According to r2SCAN+rVV10, H adsorbed on clean GaAs(110), coverage 5.9 nm⁻² (1.35 nm² supercell) (remark: from a provisional projection) has an average Ga-As back-bond ICOHP before surface modification (bonds that stay intact, surface Ga that receives 1 added H) of -5.45 eV and a mean ICOHP of the intact Ga–As back bonds after modification, for surface Ga bonded to 1 added H of -4.79 eV.